Simulation summary

Crystal, Symmetry, Method, Average volume per atom [A^3/atom]
orthorhombic intermetallic Hf₃Ni₂Cu, No. 65, r2SCAN, 16.1